Computed values

Q: What does r2SCAN+D3(BJ) give for TiSSe (Cm, #8) (remark: doubtful: the gap is so narrow that the bands may be crossed or inverted)?
A: The theoretical smallest direct gap is 0.244 eV.

Task: estimate the r2SCAN+D4 result for C4H20B4Cl2N2O6 (P-1, #2) (1 GPa).
Answer: theoretical smallest direct gap 4.363 eV

Q: What does HSE06 give for HfPd2Se6 (C2/m, #12)?
A: The theoretical smallest direct gap is 1.028 eV.

Task: estimate the RS-DDH result for Li2Ga2SiS6 (Cc, #9).
Answer: theoretical smallest direct gap 4.169 eV

Q: What does PBEsol give for KNbO3 (P4mm, #99)?
A: The theoretical smallest direct gap is 2.411 eV.

Q: What does evGW0@PBEsol give for YAuOS (Cmme) (on the lattice of LaAuOS)?
A: The theoretical smallest direct gap is 1.083 eV.

Q: What does r2SCANh give for C14H14Cl2N2OZn (P-1, #2)?
A: The theoretical smallest direct gap is 2.602 eV.

Q: What does r2SCAN+rVV10 give for CdGeI4 (C2/m, #12) (4 GPa)?
A: The theoretical smallest direct gap is 2.175 eV.